Computed values

formula & space group & system & theory & remark & result \\
\hline
m-ZrO2 & - & N_{O}-Ge_{Zr} associate, net charge +1, at the O lattice position having 3 Zr atoms 2.05 to 2.16 Å away & r2SCAN & such values missed their lab check, which had only other elements & Zr 3d binding energy shift relative to defect-free bulk in the initial-state approximation (single atom 2.7 Å from the defect centre) 0.17 eV; Zr 3d binding energy shift relative to defect-free bulk in the initial-state approximation (single atom 3.1 Å from the defect centre) -0.07 eV; Zr 3d binding energy shift relative to defect-free bulk in the initial-state approximation (single atom 3.3 Å from the defect centre) 0.41 eV \\
HfZrO4 & Pc & La on Hf's site next to Mg on Hf's site, polar orthorhombic phase, Hf and Zr in alternate (001) planes, charge -1 & r2SCAN & such values missed their lab check, which had only other elements & Zr 3d binding energy shift relative to defect-free bulk in the initial-state approximation (single atom 3.1 Å from the defect centre) -0.44 eV; Zr 3d binding energy shift relative to defect-free bulk in the initial-state approximation (single atom 3.4 Å from the defect centre) -0.43 eV \\
ZrSiO4 & I41/amd & P on Si's site next to P on Si's site, charge 0 & r2SCAN & such values missed their lab check, which had only other elements & Zr 3d binding energy shift relative to defect-free bulk in the initial-state approximation (single atom 2.6 Å from the defect centre) 0.20 eV; Zr 3d binding energy shift relative to defect-free bulk in the initial-state approximation (single atom 3.3 Å from the defect centre) -0.66 eV; Zr 3d binding energy shift relative to defect-free bulk in the initial-state approximation (single atom 3.6 Å from the defect centre) -0.46 eV \\